Simulation summary

| Crystal | Space group | Case | Theory | Result |
|---|---|---|---|---|
| SiSn | P63mc | +2% biaxial strain in the (0001) plane, other dimensions held | HSE06 | lowest optical phonon at the zone centre (negative if imaginary) 31.00 cm⁻¹ |
| YZr2N3 | P-3m1 | - | WC | density of states within about 0.2 eV of the Fermi level 0.273 states/eV per atom |
| Zn2Si | Fm-3m, no. 225 | - | r2SCAN | lowest optical phonon at the zone centre (negative if imaginary) 135.8 cm⁻¹ |
| GaBF4 | I-42m | - | PET-MAD-S 1.6 (machine-learned potential) | volume 14.7 Å³ per atom |
| ordered HgS0.25Se0.75 | P-4m2, no. 115 | - | PET-MAD-S 1.6 (machine-learned potential) | volume 28.9 Å³ per atom |
| InGa5P3Sb3 | P3m1, no. 156 | (11-20) plane strained biaxially by -1% | r2SCAN | lattice constant a 4.102 Å; lattice constant c 20.42 Å; density 5.101 g/cm³; mean distance to the nearest neighbour 2.475 Å; shortest distance from Ga to its first shell of neighbours 2.357 Å; longest distance from Ga to its first shell of neighbours 2.641 Å |
| SrMn2Sn2 | I4/mmm | - | PBEsol | volume 22.9 Å³ per atom |
| Y2SSe2 | Immm | - | LDA | transverse speed of sound in a polycrystal 2.421 km/s; elastic Debye temperature 271.1 K |